* C (carbon) (Fd-3m), Na interstitial defect, at the chemical-potential limit giving the lowest formation energy, Δμ(Na) = 0 eV (elemental reference): r²SCAN with HSE06 band edges (remark: a lower state may be missing; not checked against measurements) formation energy (charge +1, Fermi level at VBM) 14.68 eV, formation energy (charge 0, Fermi level at VBM) 18.49 eV, formation energy with the Fermi level at midgap 17.33 eV
* Ru(0001) surface covered by a quarter monolayer of oxygen on hcp sites in a (2×2) pattern, reaction BuSH → SBu* + H* (by S-H scission, on the surface's metal atoms; BuSH = butanethiol), slab cell with a surface area of 1.01 nm²: optB88-vdW//r²SCAN+rVV10 (remark: r2SCAN+rVV10 missed its lab check on barriers) energy barrier with respect to the adsorbed state 0.64 eV, ΔE‡ relative to the separated reactants -1.11 eV
* bare W(110) surface, C atom (in C2H6N; bonded to 3 H and N; one of 2 alike) of the adsorbed product of the step SiMe3* → SiMe2* + Me* (earlier: SiMe3(NMe2) dissociates at its bond to NMe2), surface coverage 0.88 nm⁻²: r²SCAN on r²SCAN+rVV10 geometries (remark: the product may have lower forms) ground-state Bader charge of C 0.32 e, Bader atomic charge q(C) in the core-hole final state, hole charge counted -0.77 e, number of electrons gained by the adsorbate on core-hole formation from Bader analysis, which overestimates the charge transfer 0.55
* amorphous InGaZnO₄ with an areal OH density of 6.9 groups/nm², reaction O-H* + O-AlCl2* → (O)2AlCl* + HCl (later ligand exchange; following O-H* + AlCl3 → O-AlCl2* + HCl; the grafted Al is bonded to one O and one OH of the surface), lateral cell area of 1.16 nm²: rev-vdW-DF2//r²SCAN+rVV10 (remark: not checked against measurements; may be largely strain; one patch of a glass that a learned potential made; other bonds change too) overall reaction energy, products separated 1.63 eV
* a-InGaZnO (In:Ga:Zn = 2:2:1), O atom (bonded to 2 In, 1 Ga and 1 Zn; 3.82 Å from the defect) at interstitial H (charge -1; as a hydroxyl; nearest metals In at 2.5 Å, In at 2.7 Å, Ga at 2.8 Å, In at 2.8 Å and In at 2.9 Å): r2SCAN meta-GGA (remark: not checked against measurements; a learned potential made the glass; metals trap two of the electrons, and in HSE06 such forms are almost never as stable as charge +1; without the cell's charged background, about 0.2 eV higher per unit of positive charge; with the core hole its sign may differ) initial-state O 1s core-level shift (CLS) from the mean O binding energy in the defect-free film -0.14 eV, ΔEB(O 1s, initial state) with respect to the same site in the defect-free cell 0.04 eV
* parallel bilayer of MoSi2N4 sliding from AbBcBbA BcCaCcB to AbBcBbA CaAbAaC stacking, stacking sequence read from the bottom up, capital letters denote anions: r²SCAN+rVV10 (remark: not checked against measurements) change in the electrostatic potential offset (upper vacuum plateau minus lower) -258.7 mV, switchable vertical polarization in 2D (half the absolute difference in areal dipole density between the two states) 1.145 pC/m, layer-layer binding energy 26.52 meV/Å², interlayer sliding barrier 12.50 meV per unit cell, sliding energy barrier per unit area 1.727 meV/Å², maximum shear stress along the interlayer sliding path 520 MPa
* diamond cubic elemental silicon, O interstitial defect complexed with substitutional In, charge 0, spin 1/2, about Cs symmetry, nucleus: Si with 4 Si at 2.35 to 2.36 Å, 7.47 Å from the atom with the most spin: HSE06 hybrid DFT Voronoi atomic spin population ρ 0.031 electrons, site-projected net spin of s character (PAW sphere) 0.003 electrons, integrated p spin density inside the atomic PAW sphere 0.010 electrons, d contribution to the site's PAW-sphere spin magnetisation 0.001 electrons
* m-hafnium(IV) oxide, Ta interstitial defect, total spin moment of 0 μB in the +1 charge state and 1 μB in the 0 charge state: DD-r²SCAN (remark: a lower electronic state was found; such values missed their lab check) relaxation energy in charge state +1, from the equilibrium geometry of charge state 0 0.88 eV, Huang–Rhys S of the final charge state +1 after a vertical transition at the geometry of charge state 0 32, accepting-mode phonon energy ħΩ for charge state +1, along the +1/0 configuration coordinate 21 meV, relaxation energy in charge state 0, from the equilibrium geometry of charge state +1 1.35 eV, Huang–Rhys S of the final charge state 0 after a vertical transition at the geometry of charge state +1 47, accepting-mode phonon energy ħΩ for charge state 0, along the +1/0 configuration coordinate 25 meV
* K single atom on freestanding 1H-MoS₂ (monolayer) with a 21.8° tilt grain boundary of 5-7 dislocation cores and Mo-Mo bonds, where the atom settles on the sheet: r²SCAN+rVV10 QB(K) 0.89 e, Hirshfeld spin population of K, N↑ − N↓ 0.00 Bohr magnetons, net spin moment 1 Bohr magnetons, closest K–S distance 3.13 angstrom, closest K–Mo distance 3.78 angstrom
* TaCl5 adsorbed on Ge(100)-(2×1), with one H on each dimer atom, coverage 0.78 per nm², intact: r²SCAN+rVV10 surface distortion energy 0.11 eV, ΔE_def of the adsorbate 0.21 eV, interaction energy (E_int) of the distorted fragments, adsorbate and surface -1.15 eV, Ec^nl contribution to E_ads -0.45 eV, change in zero-point energy upon adsorption 0.01 eV, highest-frequency harmonic mode of the adsorbate 399 cm^-1
* YCu2Ge2 (I4/mmm), r2SCAN structure: r²SCAN+SOC ⟨vF⟩ 8.36 ×10⁵ m/s
* Rh (Fm-3m), Ag on Rh's site: GGA-PBEsol (remark: this method missed its lab check) V_rel 2.8 Å³, biaxial strain coefficient of the formation energy, (111) plane, tensile strain positive -77 meV/%, slope of defect formation energy vs. axial tensile strain, uniaxial stress in the [100] direction -20 meV/%
* gas-phase formation of IrH(CO)₃ and BH₂CH₂CHCH₂ from Ir(CH₂CHCH₂)(CO)₃ and BH₃ via ligand exchange: ωB97X-D3(BJ) r(Ir–C) of the reacting bond in the first reactant 2.13 angstrom, Mayer bond order of the reacting Ir-C bond in the first reactant 1.79, atomic charge of Ir in the first reactant from Hirshfeld population analysis 0.07 e, length of the boron–hydrogen bond that reacts in the second reactant 1.20 angstrom, Mayer bond order of the reacting B-H bond in the second reactant 0.98, B Hirshfeld charge (reactant 2) 0.18 e
* cyclo[CH(SiI3)CHCHCHCH] adsorbed on Si-terminated IrSi(011) (axes b < a < c): rev-vdW-DF2 change in zero-point energy upon adsorption 0.03 eV, Bader net charge Q_ads -1.16 e, work function change upon adsorption at one adsorbate per 1.57 nm² -0.01 eV, harmonic ν_max of the adsorbate 3105 cm^-1
* reaction Cu(dmap)* → Cu(CH3N(CH3)CH2C(CH3)O)* + H* on Al-terminated θ-CuAl2(001), dmap: 1-dimethylamino-2-propoxide: rev-vdW-DF2 (remark: this method puts whole depositions too far uphill) reaction energy for separately adsorbed reactants and products 0.52 eV
* amorphous Al2O3 with 7.2 F per nm², Cl atom (bonded to H, and to Al of the surface; donating an H bond to F) of intact adsorbed HCl, coverage 0.90 per nm²: HSE06 ΔSCF on r²SCAN+rVV10 geometries (remark: not checked against measurements; one small patch, and a learned potential made the glass; the surface is metastable, as it has a lower form; a bond of the surface opens) ΔBE(Cl 2p3/2) vs. Cl bonded to H in HCl(g) -0.26 eV
* gas-phase reaction La(acac)3 → La(acac)2 + acac, acac: acetylacetonato: a collision-limit estimate on PBE0-D3(BJ) (remark: not checked against measurements) upper limit of log10 k∞ (k∞ in s⁻¹) at 200 °C -31.1, upper limit of log10 k∞ (k∞ in s⁻¹) at 300 °C -22.0, upper limit of log10 k∞ (k∞ in s⁻¹) at 400 °C -15.6
* amorphous Ga-Zn mixed oxide with a molar Ga-to-Zn ratio of 5:1, Zn atom (bonded to 3 O; to 4 O without the defect; 3.30 Å from the defect) at interstitial H (charge -1; as H on metal; nearest metals Ga at 1.5 Å, Ga at 1.8 Å, Ga at 3.0 Å, Ga at 3.1 Å and Ga at 3.2 Å): r2SCAN meta-GGA (remark: not checked against measurements; a learned potential made the glass; usually not the lowest form at this charge; without the cell's charged background, about 0.2 eV higher per unit of positive charge; with the core hole its sign may differ) initial-state Zn 1s core-level shift (CLS) from the mean Zn binding energy in the defect-free film -0.08 eV, ΔEB(Zn 1s, initial state) with respect to the same site in the defect-free cell 0.06 eV
* dissociation of adsorbed NH₂ into adsorbed NH and an adsorbed H atom on Si-terminated MnP-type RhSi(011) (axes b < a < c): r²SCAN+rVV10//rev-vdW-DF2 (remark: not checked against measurements) reaction energy for separately adsorbed reactants and products 1.32 eV
* pristine Cu(111), reaction [C4H10O3P]* + MoO2Cl2 → Cl* + [C4H10O3P]MoO2Cl* at a full inhibitor layer of butylphosphonic acid (bound by BuPO3H2 → PC4H10O3* + ½ H2; 5.4 per nm²), slab cell with a surface area of 1.48 nm²: optB88-vdW//r²SCAN+rVV10 (remark: not checked against measurements; a chelated product may be lower) reaction energy from the separated reactants to the adsorbed products -0.28 eV
* aqueous Si(OH)₂F-OSi(OH)₃ + OH⁻ reaction (Si–O cleavage, SiO₂ cluster model), extra explicit waters: 6, etchant: 1 M, mechanism: associative: LC-ωPBE-D3(BJ)/SMD//B3LYP-D4 (remark: this method missed its lab check) overall free-energy barrier ΔG‡ (25 °C, largest climb from the reactants or any earlier minimum) 45.5 kJ mol⁻¹, log10 of the pseudo-first-order Eyring rate constant per bond in s⁻¹ at 25 °C and 1 mol/L etchant 4.8
* In₄AsP₃ (P-43m), Ge atom occupying a P lattice site, ordered alloy, elemental reference states for all atomic chemical potentials: rev-vdW-DF2 with HSE06 band edges (remark: not checked against measurements) formation energy with the Fermi level at midgap 1.30 eV, equilibrium charge state for a mid-gap Fermi level -1 e
* reaction Al(CH3CH(CH2)CH3)2(CH3O)* → Al(CH3CH(CH2)CH3)(CH3O)* + CH3CH(CH2)CH3* on Al-terminated Al3Ta(110): harmonic transition-state theory on optB88-vdW//rev-vdW-DF2 (remark: the same calculation in rev-vdW-DF2 missed its lab check on barriers; the path may not begin at the reactant's pose) log10 of the reverse reaction rate per site in s⁻¹ at unit coverages and 300 °C 11.3, common logarithm of the reaction probability per molecule striking the surface from the gas at 300 °C 0.0
* bcc molybdenum (55-1)/(117) grain boundary (Σ3, asymmetric tilt about [1-10]): r2SCAN meta-GGA (remark: this method missed its lab check) grain boundary energy (γgb) 1.612 J/m^2, interface excess volume per area 0.19 angstrom